DFT (r2SCAN) run on TiN (space group #225), vacancy-assisted Na migration, substitutional on the Ti site, paired with a Ti vacancy, chemical potentials limited by the elemental phases or spontaneous vacancy formation, competing compounds neglected (remark: this method missed its lab check; diffusion in real samples may be far faster) finished: diffusion activation energy at the equilibrium vacancy concentration under Ti-rich conditions = 6.02 eV, diffusion activation energy at the equilibrium vacancy concentration under N-rich conditions = 3.80 eV
unimolecular rate theory on ωB97M-V//PBE0-D3(BJ) run on gaseous Al(N(CH3)2)(CH3)2, 10 Pa partial pressure, N2 buffer gas at 100 Pa (remark: this method missed its lab check on main-group rates) finished: log10 of the summed rate of all one-step unimolecular decomposition pathways in s⁻¹ at 100 °C = -10.1, log10 of the summed rate of all one-step unimolecular decomposition pathways in s⁻¹ at 200 °C = -5.1, log10 of the summed rate of all one-step unimolecular decomposition pathways in s⁻¹ at 300 °C = -1.9, log10 of the summed rate of all one-step unimolecular decomposition pathways in s⁻¹ at 400 °C = 0.4, thermal decomposition temperature, defined by k = 0.01 s⁻¹ for total one-step unimolecular decomposition = 295 °C
DFT (r2SCAN) run on an interstitial O2 molecule in amorphous Ga-Zn oxide (Ga:Zn = 1:5), charge -2, as a peroxide ion, with O bonded to Ga at 2.01 Å, Zn at 2.03 Å, Zn at 2.18 Å, and O bonded to Zn at 2.06 Å, Zn at 2.10 Å, Zn at 2.45 Å (remark: a learned potential made the glass) finished: distance between the two bonded oxygen atoms = 1.505 angstrom, ω_max of the defect (harmonic, host fixed) = 834 cm-1, avg. Bader charge per atom of that O = -0.72 e
r²SCAN+rVV10 run on V-substituted orthorhombic Pca2_1 HfO2 (V on 12.5% of cation sites) compensated by vacancies on 3.12% of cation sites, zero stress, single Hf27V4O64 SQS, lowest-energy unconstrained switching path found, 32 f.u. reversed (remark: not checked against measurements) finished: energy barrier to polarisation reversal, ΔEb = 36.9 meV per formula unit
r²SCAN+rVV10 run on a free-standing (112) film of 8 cation layers cut from tetragonal (P42/nmc) HfO2, indexed on a 3.6 × 3.6 × 5.2 Å cell, at +1.5% biaxial strain, bare (remark: not checked against measurements; it may have no barrier to the lower form; only metastable; the k-mesh can miss a band edge) finished: electron affinity (E_vac − bulk EC), higher-E_vac face = 1.99 eV, bulk-referenced electron affinity (lower-vacuum-level side) = 1.20 eV
r²SCAN+SOC + Boltzmann transport with a constant mean free path run on RhSn2 (space group Cmce), r2SCAN structure, axes b < c < a (remark: the same calculation in r2SCAN missed its lab check; so anisotropic that a polycrystal's value can lie far from the mean) finished: effective carrier density derived from the magnitude of the averaged Hall coefficient at 295 K = 1.03 ×10²² cm⁻³, carrier Hall mobility normalised to a mean free path of 1 nm at 295 K = 2.66 cm²/(V s)
rev-vdW-DF2 run on cyclo[CH(SiI2)CHCHCHCH] ring on Si-terminated MoSi2(112) (tetragonal phase) (remark: the surface itself rearranges) finished: d_max(C-C) within the adsorbate = 1.56 angstrom
DFT (r2SCAN) run on TiSi2 (space group #70), O interstitial (O_i), lattice parameters ordered a < b < c (remark: not checked against measurements) finished: ΔEf relative to the most stable O site (Ti-rich limit set by E_f = 0 for a native defect) = 0.31 eV, ΔEf relative to the most stable O site (Si-rich limit set by E_f = 0 for a native defect) = 1.08 eV, ΔEf relative to the most stable O site (midpoint chemical potentials) = 0.00 eV
HSE06-D3(BJ)//r²SCAN+rVV10 run on amorphous TiO2 with 4.1 OH per nm², reaction O-H* + MoO2Cl2 → O-MoO2Cl* + HCl at a full inhibitor layer of butanethiol (bound by BuSH + OH* → C4H9S* + H2O; 2.7 per nm²), 1.46 nm² cell (remark: not checked against measurements; one patch of a glass that a learned potential made) finished: final-state energy with products adsorbed, relative to reactants at infinite separation = -0.79 eV
r²SCAN with semicore states run on amorphous In-Ga-Zn oxide (In:Ga:Zn = 2:2:1), O atom (bonded to 2 In, 1 Ga and 1 Zn at 1.91 to 2.30 Å), defect-free, quenched sample 2 (remark: such values missed their lab check; a learned potential made the glass) finished: oxygen-17 quadrupolar coupling C_Q = -4.36 MHz
r²SCAN+SOC + Boltzmann transport with a constant mean free path run on KHg (space group P-1), r2SCAN structure, axes a < b < c (remark: the same calculation in r2SCAN missed its lab check; a component's sign depends on the scattering that is assumed; so anisotropic that a polycrystal's value can lie far from the mean) finished: 295 K ordinary Hall coeff. (low field, avg. over directions, − for electrons, + for holes) = 1.98 ×10⁻¹⁰ m³/C
DFT (r2SCAN) run on cubic diamond (C), Fe at a substitutional site (FeC) finished: net atomic charge of Fe from Bader analysis, defect charge state +1 = 0.91 e, net atomic charge of Fe from Bader analysis, defect charge state 0 = 0.80 e, net atomic charge of Fe from Bader analysis, defect charge state -1 = 0.76 e
ωB97X-D3(BJ) run on product complex of the vapor-phase ligand redistribution MoBr4 + AlH3 → MoHBr3 + AlH2Br, multiplicity = 3 finished: entropy change from the isolated reactants at 298 K and 1 bar = -129.7 J/(mol K), molybdenum–aluminum interatomic distance for the additional bond joining the reactants = 2.89 angstrom, MBO of the extra Mo–Al bond between the two reactants = 0.29, molybdenum–hydrogen interatomic distance for the additional bond joining the reactants = 1.80 angstrom, MBO of the extra Mo–H bond between the two reactants = 0.46, bromine–aluminum interatomic distance for the additional bond joining the reactants = 2.41 angstrom
r²SCAN+rVV10 run on Bi on Ga's site in free-standing monolayer GaSe (remark: such values missed their lab check) finished: (0/−) level relative to the valence band maximum = 2.25 eV, (0/−) level's depth below the conduction band minimum = 0.34 eV, defect level ε(0/-1) with respect to the vacuum level = -3.84 eV, (−/2−) level relative to the valence band maximum = 2.95 eV, (−/2−) level's depth below the conduction band minimum = -0.35 eV, defect level ε(-1/-2) with respect to the vacuum level = -3.14 eV
PBE0-D3(BJ)//ωB97X-D3(BJ) run on F atom loss from gaseous TaHF to form TaH (remark: not checked against measurements; includes a large, rough spin-orbit shift; a ground state's spin is unsure) finished: BDE at 0 K = 6.48 eV
r²SCAN+rVV10 run on Mo(110), with half a layer of O in threefold hollows (2×1), surface Mo atom (bonded to 10 Mo, and to Cl and Hf of the adsorbate; 1.1 Å below the adsorbate-free surface's top heavy atom) beside the adsorbed product of the step HfCl4 → HfCl3* + Cl*, coverage 0.89 per nm² (remark: the product may have lower forms) finished: min. Mo-Mo bond distance = 2.53 angstrom, maximum bond distance r_max(Mo–Mo) = 3.29 angstrom, bond length between surface Mo and adsorbate Cl = 2.59 angstrom, bond length between surface Mo and adsorbate Hf = 3.28 angstrom